First-principles data

Calculations on the (F$_\text{O}$–Sc$_\text{Hf}$) defect complex in HfO$_2$ in Pca2$_1$, #29 (charge -1, spin 1/2, on the O site with 3 Hf at a mean 2.10 Å, about C1 symmetry, nucleus: Hf with 7 O at 2.05 to 2.23 Å, 3.41 Å from the atom with the most spin) with r2SCAN on HSE06 geometries (remark: hardly checked against measurements for such a metal; this charge is never the stable one; the electron may be partly the host's own; the orbital term is left out, and may be large; the isotropic part lacks core polarization) yield a ¹⁷⁷Hf isotropic hyperfine parameter a$_{iso}$ of 29.0 MHz and a ¹⁷⁷Hf anisotropic hyperfine parameter b (A∥ = a + 2b) of -0.87 MHz.